With r²SCAN molecular dynamics, we obtain for a recoiling B atom in BN in F-43m (bonded to 4 N, 184-atom cell at 0 K, kicked about 3° off [110], 38° from pointing at a bonded neighbour, on a line that passes 0.1 Å from the B atom 2.5 Å ahead) (remark: not checked against measurements; the damage lies in a narrow window, as a stronger kick left none; from the kinematics of one head-on collision with a free atom) a threshold H ion energy for any lasting displacement damage of 83.3 eV, a threshold He ion energy for any lasting displacement damage of 33.0 eV, a threshold B ion energy for any lasting displacement damage of 26.0 eV, a threshold F ion energy for any lasting displacement damage of 28.1 eV, a threshold Ar ion energy for any lasting displacement damage of 38.8 eV and a threshold As ion energy for any lasting displacement damage of 59.0 eV.